Calculated properties

Within MACE-MPA-0 (machine-learned potential), As3Ga7P3Sb [R3m] (+2.4% [0001] uniaxial strain, lateral dimensions fixed) is found to have a lowest optical phonon at the zone centre (negative if imaginary) of 31.96 cm⁻¹.
Within PET-MAD-S 1.6+D3(BJ) (machine-learned potential), Ag2CdSiTe4 [I-42m] is found to have a lowest optical phonon at the zone centre (negative if imaginary) of 30.85 cm⁻¹.
Within PET-OMAD-S (machine-learned potential), AuInY2 [P4/mmm] is found to have a lowest optical phonon at the zone centre (negative if imaginary) of 68.52 cm⁻¹.
CsH2RbS2 [Pm] (+1.5% (100) biaxial strain, out-of-plane dimension fixed) was studied in r2SCAN, where its lowest optical phonon at the zone centre (negative if imaginary) equals 30.29 cm⁻¹.
Ga3AlPN3 [Pm] (+1.6% uniaxial strain along [100]) was studied in SG4, where its lowest optical phonon at the zone centre (negative if imaginary) equals 91.13 cm⁻¹.
TaTiZn2 [P4/mmm] was studied in MACE-MPA-0 (machine-learned potential), where its lowest optical phonon at the zone centre (negative if imaginary) equals 107.8 cm⁻¹.
Within r2SCAN, AuPbBi [P3m1] (remark: doubtful: it relaxed to a cell whose proportions differ from the given one's by over 8%) is found to have a lowest optical phonon at the zone centre (negative if imaginary) of 63.47 cm⁻¹.
HfN2Zn [I-42d] (+0.8% equibiaxial strain in (001)) was studied in PBEsol, where its lowest optical phonon at the zone centre (negative if imaginary) equals 133.6 cm⁻¹, its mean electronic relative permittivity equals 6.910, its long-wavelength refractive index (mean over directions) equals 2.629 and its birefringence (extraordinary less ordinary index) equals 0.040.
Cd3MgO4 [P-43m] (-0.75% [110] uniaxial strain) was studied in PBEsol, where its lowest optical phonon at the zone centre (negative if imaginary) equals 75.55 cm⁻¹.
CoFe2 [P-3m1] was studied in r2SCAN, where its lowest optical phonon at the zone centre (negative if imaginary) equals 213.8 cm⁻¹.
Within r2SCAN, H4IK5 [Immm] is found to have a lowest optical phonon at the zone centre (negative if imaginary) of -48.74 cm⁻¹, a mean electronic relative permittivity of 2.624 and a long-wavelength refractive index (mean over directions) of 1.620.
Within r2SCAN, LaPtZn [P-6m2] is found to have a lowest optical phonon at the zone centre (negative if imaginary) of 68.21 cm⁻¹.
Co4MoTi5 [P4/mmm] (-0.75% equibiaxial strain in (110)) was studied in MACE-MPA-0 (machine-learned potential), where its lowest optical phonon at the zone centre (negative if imaginary) equals 54.52 cm⁻¹.
In4PSb3 [Cm] (+2% [001] uniaxial strain) was studied in BEEF-vdW, where its lowest optical phonon at the zone centre (negative if imaginary) equals 24.96 cm⁻¹.
Within r2SCAN, Cl4Rb3Tl [I4/mmm] is found to have a lowest optical phonon at the zone centre (negative if imaginary) of 23.57 cm⁻¹, a mean electronic relative permittivity of 2.650, a long-wavelength refractive index (mean over directions) of 1.628 and a birefringence (extraordinary less ordinary index) of -0.021.
C4MoTa2V [R3m] was studied in SevenNet-l3i5 (machine-learned potential), where its lowest optical phonon at the zone centre (negative if imaginary) equals 42.06 cm⁻¹.
CuMoV2 [P4/nmm] was studied in PBEsol, where its lowest optical phonon at the zone centre (negative if imaginary) equals 62.70 cm⁻¹, its resistivity from phonons at 300 K (in the basal plane) equals 18.67 μΩ cm, its resistivity from phonons at 300 K (along c) equals 32.97 μΩ cm, its electron-phonon coupling constant λ equals 0.371 and its electrons' mean free path at 300 K equals 7.638 nm.
CaF6Re [R-3] (-2% equibiaxial strain in (11-20)) was studied in PBEsol, where its lowest optical phonon at the zone centre (negative if imaginary) equals 38.00 cm⁻¹.
Ir5Ru [Cmmm] (+2% equibiaxial strain in (001)) was studied in SevenNet-l3i5 (machine-learned potential), where its lowest optical phonon at the zone centre (negative if imaginary) equals 73.29 cm⁻¹.
Within HSE06, SrAuAs [P-6m2] (on the lattice of SrAuP) is found to have a lowest optical phonon at the zone centre (negative if imaginary) of 56.07 cm⁻¹.
AsCo2O2Sb [P2_1] was studied in HSE06, where its lowest optical phonon at the zone centre (negative if imaginary) equals 135.9 cm⁻¹.
Within PBEsol, CsLa2O4Rb [P-6m2] (+3% equibiaxial strain in (0001)) is found to have a lowest optical phonon at the zone centre (negative if imaginary) of 32.63 cm⁻¹, a mean electronic relative permittivity of 4.056, a long-wavelength refractive index (mean over directions) of 2.014 and a birefringence (extraordinary less ordinary index) of -0.141.
Ge4Pt3Si [R3m] was studied in r2SCAN, where its lowest optical phonon at the zone centre (negative if imaginary) equals 38.66 cm⁻¹.
Within r2SCAN, P3PbSbSn2Zn [P1] (-0.5% equibiaxial strain in (100)) is found to have a lowest optical phonon at the zone centre (negative if imaginary) of 55.00 cm⁻¹.
Within EAM (force field), Al2CuTi3 [P3m1] is found to have a lowest optical phonon at the zone centre (negative if imaginary) of 51.08 cm⁻¹.
Within PBEsol, GeSi5 [I-4m2] is found to have a lowest optical phonon at the zone centre (negative if imaginary) of 107.4 cm⁻¹, a mean lattice thermal conductivity at 300 K of 55.49 W/(m K), a lattice thermal conductivity across the c axis at 300 K of 60.69 W/(m K) and a mean lattice thermal conductivity at 300 K with a single isotope of each element of 60.59 W/(m K).
Pd2Si2Yb [I4/mmm] was studied in MACE-MPA-0 (machine-learned potential), where its lowest optical phonon at the zone centre (negative if imaginary) equals 88.89 cm⁻¹.
Within PBEsol, PSbSiZn [Cc] is found to have a lowest optical phonon at the zone centre (negative if imaginary) of 68.19 cm⁻¹.
Within r²SCAN+D3(BJ), SrCdAsI [R-3m] (+2% biaxial strain in the (0001) plane, other dimensions held) is found to have a lowest optical phonon at the zone centre (negative if imaginary) of 27.77 cm⁻¹.
Within rVV10, BrClLuScTe2 [Pmm2] (-1.5% equibiaxial strain in (001)) is found to have a lowest optical phonon at the zone centre (negative if imaginary) of 43.80 cm⁻¹.
Cs2Hg3S8Ti2 [P-1] was studied in HSE06, where its lowest optical phonon at the zone centre (negative if imaginary) equals 20.18 cm⁻¹.
Within vdW-DF3-opt1, xenon(II) fluoride [I4/mmm] (P = 4 GPa) is found to have a lowest optical phonon at the zone centre (negative if imaginary) of 170.8 cm⁻¹.